First-principles data

Calculations on a surface Si atom (bonded to Cl and 2 Si, and to Cl of the adsorbate; 1.6 Å below the adsorbate-free surface's top heavy atom) beside reacted Cl2 (split into 2 × Cl (on Si)) on Cl–Si(100)(2×1) with one Si–Cl bond per dimer atom (coverage 0.85 per nm²) with r2SCAN ΔSCF on r2SCAN+rVV10 geometries (remark: other products may be lower) yield a core-level Si 2p3/2 binding energy (from the vacuum level of the adsorbate-free surface, calibrated to one measured line) of 106.97 eV, a core-level Si 2p3/2 binding-energy shift (relative to the substrate's own line) of 2.04 eV, an initial-state part of the Si 2p3/2 shift (relative to the substrate's own line) of 1.83 eV and a final-state (screening) part of the Si 2p3/2 shift (relative to the substrate's own line) of 0.21 eV.